Computed values

At the RPBE level, the (101) K2NaFeO3 surface (space group No. 67) (remark: relaxed again to a volume 9% larger than its try's) shows an adsorption energy of N by RPBE of 1.22 eV. At the r²SCAN+rVV10 level, the (10-10) Rb4MgCl6 surface (space group No. 167) shows a surface energy of 0.35 J/m2. At the PBEsol level, Sc5Ge3 (space group No. 193) shows an energy of formation of -0.90 eV/atom. At the DD-RSH-CAM level, Al2Si2O7 (space group No. 15) shows a calculated band gap of 9.75 eV.